First-principles data

As measured, La2TiO5 (Pnma) has a density of 5.5 g/cm³. At the HSE06 level, orthorhombic La2TiO5 shows a computed least direct gap of 5.33 eV, a density of 5.47 g/cm³ and an energy above competing phases of -38 meV/atom.

According to r²SCAN, ScPt8P2 (C2/m) has a volume of 16.1 Å³/atom.

At the r²SCAN+U level, BaCu(PO4)F (P2_12_12_1) (remark: the magnetic order is undecided) shows a net magnetic moment of 0.12 μB/atom.

At the r²SCAN level, Sc4CoPd3 (P4/mmm) shows a computed band gap of 0.00 eV.

According to r²SCAN, LaAg10Al2 (Fmmm) has a net magnetic moment of 0.00 μB/atom.

At the r²SCAN level, Sr2GaIrO6 (C2/m) (remark: the magnetic order is undecided) shows a net magnetic moment of 0.20 μB/atom.

According to r²SCAN+rVV10, BeZnSi2P4 (I-4) has a net magnetic moment of 0.00 μB/atom.

At the r²SCAN level, the Na2Zn2O3(001) surface (P2_1/c) shows a surface energy of 0.79 J/m2.

At the r²SCAN+rVV10 level, InSb2Te (P4/mmm) shows a formation energy of -0.14 eV/atom.

At the r²SCAN level, BaZn2BeO4 (I-42m) shows a lattice thermal conductivity along a at 300 K by the Boltzmann equation in r2SCAN of 5.55 W/(m K), a lattice thermal conductivity along b at 300 K by the Boltzmann equation in r2SCAN of 5.55 W/(m K), a lattice thermal conductivity along c at 300 K by the Boltzmann equation in r2SCAN of 4.00 W/(m K), a free path beyond which half of the heat is carried at 300 K by the Boltzmann equation in r2SCAN of 26.4 nm, a mean lattice thermal conductivity with one isotope of each element at 300 K by the Boltzmann equation in r2SCAN of 5.09 W/(m K) and a share of the heat-carrying phonons' scattering that is by four-phonon collisions at 300 K by the Boltzmann equation in r2SCAN of 5.4 %.

According to r²SCAN, Ba3Zn2P4 (C2/m) has a free path beyond which half of the heat is carried at 300 K by the Boltzmann equation in r2SCAN of 31.6 nm and a share of the heat-carrying phonons' scattering that is by four-phonon collisions at 300 K by the Boltzmann equation in r2SCAN of 6.4 %.

At the HSE06 level, Sr6ScAl(BO3)6 (R-3) (temperature: 300) shows a lattice thermal conductivity along c at 300 K by the Boltzmann equation in HSE06 of 2.96 W/(m K).

At the r²SCAN level, Ag2HgSiS4 (I-42m) (carriers: holes, per-atom: 0.05) shows a superconducting temperature with 0.05 holes per atom in r2SCAN of 1.5 K, a superconducting temperature by anisotropic theory with 0.05 holes per atom in r2SCAN of 1.6 K, an electron-phonon coupling λ with 0.05 holes per atom in r2SCAN of 0.63 and a logarithmic mean energy of the phonons that couple with 0.05 holes per atom in r2SCAN of 6.3 meV.

At the HSE06 with spin-orbit coupling level, Sc3AsTe3 (P2_1/m) shows a computed band gap of 0.00 eV.

At the r²SCAN+U level, MnVO4 (Imma) (remark: with a line 91% as strong at 734 cm⁻¹) shows a frequency of the strongest infrared line of 599 cm⁻¹.

According to PBEsol, Sc6SbSe5 (C2/m) (wavelength: 633, thickness: 10) has a least plasma energy over polarisations of 3.48 eV, a ratio of the second-greatest to the greatest of the three principal plasma energies of 0.97, a reflectance at 633 nm of 29 %, a plasmonic quality −ε1/ε2 at 633 nm of 0.00, a lightness L* of 62 and a redness a* of 0.00.